the gas-phase dissociative electron attachment e⁻ + SiMe2Cl2 → SiMe2Cl + Cl⁻ / CCSD(T)//ωB97X-D3(BJ) (remark: not checked against measurements) / thermochemical threshold at 0 K 1.41 eV
reaction SO2Br2(g) + e⁻ → SOBr2⁺(g) + O⁻(g) + e⁻ / CCSD(T)//ωB97X-D3(BJ) (remark: not checked against measurements) / thermochemical threshold at 0 K 12.82 eV
the gas-phase dissociative ionization e⁻ + FeF2(CO)3 → FeF(CO)3⁺ + F + 2 e⁻ / B2GP-PLYP-D3(BJ)//ωB97X-D3(BJ) (remark: not checked against measurements) / thermochemical threshold at 0 K 11.51 eV
gas-phase dissociative ionization e⁻ + SnMe2Et → SnMeEt⁺ + CH3 + 2 e⁻ / CCSD(T)//ωB97X-D3(BJ) (remark: not checked against measurements) / thermochemical threshold at 0 K 9.26 eV
gas-phase electron-impact dissociative ionization AlBrI + e⁻ → I⁺ + AlBr + 2e⁻ / CCSD(T)//ωB97X-D3(BJ) (remark: not checked against measurements) / thermochemical threshold at 0 K 11.77 eV
dissociative electron attachment to gas-phase NbOCl3 yielding Cl⁻ and NbOCl2 / r²SCAN-D4//ωB97X-D3(BJ) (remark: not checked against measurements) / thermochemical threshold at 0 K 1.04 eV
gas-phase dissociative ionization e⁻ + SiMe(NHMe) → SiMe + NHMe⁺ (rearranged) + 2 e⁻ / CCSD(T)//ωB97X-D3(BJ) (remark: not checked against measurements) / thermochemical threshold at 0 K 10.28 eV
gas-phase DI channel e⁻ + IrHF2 → 2e⁻ + IrHF⁺ + F / B2GP-PLYP-D3(BJ)//ωB97X-D3(BJ) (remark: not checked against measurements) / thermochemical threshold at 0 K 14.14 eV
reaction SnClBr2(g) + e⁻ → SnClBr⁺(g) + Br⁻(g) + e⁻ / B2GP-PLYP-D3(BJ)//ωB97X-D3(BJ) (remark: not checked against measurements) / thermochemical threshold at 0 K 7.81 eV
the gas-phase dissociative electron attachment e⁻ + Se(NMe2)(OH) → Se(NMe2)⁻ + OH / ωB97M-V//ωB97X-D3(BJ) (remark: not checked against measurements) / thermochemical threshold at 0 K 1.17 eV
gas-phase dissociative electron attachment e⁻ + W(vinyl)F5 → W(vinyl)F4⁻ (rearranged) + F / B2GP-PLYP-D3(BJ)//ωB97X-D3(BJ) (remark: not checked against measurements; a ground state's spin is unsure) / thermochemical threshold at 0 K 1.71 eV
gas-phase dissociative electron attachment e⁻ + TeMe(SiH3) → TeMe⁻ + SiH3 / ωB97M-V//ωB97X-D3(BJ) (remark: not checked against measurements) / thermochemical threshold at 0 K 0.97 eV
the gas-phase ion-pair formation e⁻ + BaF → Ba⁺ + F⁻ + e⁻ / r²SCAN-D4//ωB97X-D3(BJ) (remark: not checked against measurements) / thermochemical threshold at 0 K 7.99 eV
gas-phase dissociative electron attachment e⁻ + BCl2(OSiMe3) → BCl(OSiMe3)⁻ (as loosely held pieces) + Cl / B2GP-PLYP-D3(BJ)//ωB97X-D3(BJ) (remark: not checked against measurements) / thermochemical threshold at 0 K 3.93 eV
electron-impact ion-pair formation from gas-phase SiOCl(OH) yielding SiOCl⁺ and OH⁻ / PBE0-D3(BJ)//ωB97X-D3(BJ) (remark: not checked against measurements) / thermochemical threshold at 0 K 12.90 eV
gas-phase reaction e + SnH(CF3) → CF3⁺ + SnH + 2e / CCSD(T)//ωB97X-D3(BJ) (remark: not checked against measurements) / thermochemical threshold at 0 K 11.41 eV